Computed values

crystal, symmetry, system, theory, remark, "classical electron-capture energy barrier from the crossing of the configuration-coordinate curves, initial charge -1 [eV]"
monoclinic HfO2, P2_1/c, "H_i-F_i pair, net spin 1 μB at charge -1 and 0 μB at charge -2, in a metastable form at charge -1", r²SCAN, "one charge is never the lowest (negative U); the pair isn't bound at some charges; from an extrapolated curve; such barriers missed their lab check, and real ones can be far lower", 0.03